LAK on r2SCAN geometries predicts that an In atom (bonded to 6 O at 2.08 to 2.62 Å) in melt-quenched amorphous InGaZnO4 (quench rate 270 K/ps) (sample 2, generated by quenching, no defect introduced) (remark: such values missed their lab check, which had only other elements; a learned potential made the glass) has a ¹¹⁵In nuclear quadrupole coupling constant (C_Q) of -270 MHz.